Calculated properties

formula	space group	theory	remark	formation energy [eV/atom]
Co2ZrGe2	I4/mmm	optB88-vdW	doubtful: it includes the strain energy of another functional's geometry	-0.48
AgInRuH$_6$	P312	MACE-MPA-0 (machine-learned potential)	-	0.06
CaIr2B2	Fddd	HSE	-	-0.78
ordered Mg$_{1.5}$Zn$_{0.5}$Ag	P4/mmm	r²SCAN+SOC	-	-0.17
Al$_5$Si	P$\bar{6}$2m	GGA-PBEsol	-	0.07
Ta$_2$NbIn	P4/mmm	MACE-MPA-0 (machine-learned potential)	-	0.06
SrS2	Immm	HSE	-	-1.47
ordered In$_{0.8}$Ga$_{0.2}$Sb	Imm2	r²SCAN	-	-0.23
Cu2ZnGeSe2S2	C2	r²SCAN+rVV10	-	-0.52
ZrNi$_3$Si$_2$	P6/mmm	GGA-PBEsol	-	-0.74
Sr$_2$InO$_3$F	P4/nmm	r²SCAN	-	-2.81
In$_5$Al$_2$As$_4$Sb$_3$	R3m	vdW-DF2	doubtful: it includes the strain energy of another functional's geometry	-0.17
FeMo$_5$Ge$_2$	P$\bar{4}$m2	HSE	-	-0.04
ordered SbIn$_{0.5}$Ga$_{0.5}$S$_3$	R3	WC	-	-0.42
Cu$_2$HgSnS$_2$Te$_2$	C2	PET-OMAD-S (machine-learned potential)	-	-0.21
In$_2$AlAs$_2$Sb	I$\bar{4}$m2	vdW-DF-cx	doubtful: it includes the strain energy of another functional's geometry	-0.18